Task: estimate the a search for hops corrected in HSE06 (with a learned potential, which alone relaxed some or all structures) result for NbNF2 (P3121) (ion: F, by: vacancy, directions: 3).
Answer: V_F diffusion barrier E_mig for transport in all three directions at the HSE06 level 0.39 eV

Task: estimate the a search for hops corrected in HSE06 (with a learned potential, which alone relaxed some or all structures) result for ScAl3F12 (R-3c, rhombohedral) (ion: F, by: vacancy, directions: 3).
Answer: V_F diffusion barrier E_mig for transport in all three directions at the HSE06 level 0.56 eV